With SCAN, we obtain for ZrGe2Si3N8 in Pm a CBM effective mass of 0.52 m₀.
Calculations on LaSn2BiO6 in R-3 (+1.5% uniaxial strain along [11-20]) with optB88-vdW yield a CBM effective mass of 0.72 m₀.
Calculations on SnPt3S8 in C2/m (-2.4% equibiaxial strain in (100)) with LDA yield a CBM effective mass of 0.41 m₀.
Calculations on CdMgSe2 in P3m1 with PBEsol+D3(BJ) yield a CBM effective mass of 0.12 m₀.
Calculations on AuInGeSe4 in I-4 with MS2 yield a CBM effective mass of 0.11 m₀.
Calculations on Mg2C in Fm-3m (-0.75% equibiaxial strain in (001)) with HSE06 (remark: doubtful) yield a CBM effective mass of 0.26 m₀.
With LDA, we obtain for Mg5S3Se2 in Cm a CBM effective mass of 0.21 m₀.
With PBEsol, we obtain for Pb4Hf3O10 in I4/mmm a CBM effective mass of 0.38 m₀.